Calculations on the (11-20) surface of K7 Te16 Ti8 (R-3m, No. 166) with r2SCAN+rVV10 yield a surface energy per unit area of 0.40 J/m².
Calculations on the (114) surface of Cd1 F4 Na4 O1 (I4/mmm, No. 139) with DFT (r2SCAN) yield a surface energy per unit area of 0.51 J/m².
Calculations on the (010) surface of Bi1 Na3 O4 (P2/c, No. 13) with DFT (r2SCAN) yield a surface energy per unit area of 0.69 J/m².
Calculations on the (010) surface of TaW4C5 (Amm2) with DFT (r2SCAN) yield a surface energy per unit area of 3.66 J/m².
Calculations on the (001) surface of Co1 Y1 (I41/amd, No. 141) with DFT (r2SCAN) yield a surface energy per unit area of 1.26 J/m².
Calculations on the (10-11) surface of 8H-SiC (P63mc) with DFT (r2SCAN) (remark: may be polar) yield a surface energy per unit area of 3.72 J/m². In the lab, SiC (phase not stated) shows a mean surface energy of 2.8 J/m² (ceramic).
With DFT (r2SCAN), we obtain for the (0001) surface of Fe9 Si1 (R-3m, No. 166) a surface energy per unit area of 2.40 J/m².
Calculations on the (21-30) surface of Hf1 Zn3 (P63/mmc, No. 194) with DFT (r2SCAN) yield a surface energy per unit area of 1.49 J/m².
With DFT (r2SCAN), we obtain for the (001) surface of MgZn3Se4 (I-42m) a surface energy per unit area of 0.57 J/m².
Calculations on the (11-23) surface of CuPt-ordered GaSb0.5As0.5 (R3m, No. 160) with r2SCAN+rVV10 yield a surface energy per unit area of 0.74 J/m².
With DFT (r2SCAN), we obtain for the (110) surface of As1 Be1 P1 Sn1 (Cc, No. 9) (remark: may be polar) a surface energy per unit area of 0.98 J/m².
Calculations on the (0001) surface of Hf2 Ru3 V1 (P-3m1, No. 164) with DFT (r2SCAN) yield a surface energy per unit area of 2.42 J/m².